Computed values

Within ωB97M-V on a saddle from the learned potential OrbMol-v2, the gas-phase abstraction Mo(PhEt)2 + OH → Mo(cyclo[C(CH2CH2)CHCHCHCHCH])(PhEt) + H2O (PhEt: ethylbenzene) (remark: not checked against measurements; DFT didn't confirm this saddle) is found to have a TS electronic energy relative to isolated reactants (doublet surface) of -20.6 kJ/mol.
The band of the symmetric Ru-C stretch of CH bonded to two C and Ru (one mode per cell) at the reacting site after the step RuCp2 → Ru(C5H5)* + C5H5* on Ru(0001), with a quarter layer of O in hcp hollows (2×2) (1.0 nm² cell) was studied in r²SCAN+rVV10 (remark: the product may have lower forms), where its d_avg of the bonds involved in the stretching mode equals 2.185 angstrom and its Cartesian force constant of the bonded pair projected onto the bond axis equals 5.6 eV/Å².